Simulation summary

r2SCAN run on Re on Ge(110) finished: interfacial energy σ = 1.61 J m⁻²
r2SCAN run on Ti5Si3/BeTe(110) Schottky junction finished: interfacial energy σ = 1.28 J m⁻²
r2SCAN+rVV10 run on Fm-3m NiO(100) on I-4 ZnAl2Te4(100) finished: work of separation = 0.28 J m⁻², shortest interatomic distance across the interface = 2.95 Å, interface dipole (ID) = 0.30 eV
r2SCAN+rVV10 run on MnSb(10-10) grown on TaN(10-10) [P-6m2] finished: work of separation = 0.83 J m⁻², shortest interatomic distance across the interface = 2.10 Å, contact potential across the interface = -0.81 eV
r2SCAN+rVV10 with HSE06 band edges run on 1L-ZrNI/1L-W0.25Mo0.75S2 (remark: this method failed a lab check: barrier for holes) finished: barrier height for holes going from the bottom layer to the top layer = -0.743 eV
HSE06 with spin–orbit coupling run on Zn0.5Hg0.5S/Mg0.875Hg0.125S heterojunction on ZnSe(001) finished: barrier height for electrons going from the first layer to the second layer = 0.997 eV, barrier height for holes going from the first layer to the second layer = 0.838 eV, theoretical energy gap of the first layer = 1.580 eV, theoretical energy gap of the second layer = 3.415 eV
r2SCAN with HSE06 band edges run on Ti/InGaAs2(001) Schottky junction (remark: this method failed a lab check: a barrier's change between two contacts on one III–V crystal; this method failed a lab check: a barrier's change between two nitrides or other such compounds on Si or Ge) finished: n-type Schottky barrier height = -0.19 eV, p-type Schottky barrier height = 0.71 eV
r2SCAN run on PtGe on ZnS(110) finished: interfacial energy σ = 0.85 J m⁻²